Computed values

Formula  Space group  Case  Functional  Smallest HSE06 direct gap between the first and second conduction bands near the band edge (up to 5 eV) [eV]
AgAlGeSe₄  I4̄  carriers: electrons  DFT-HSE06  1.09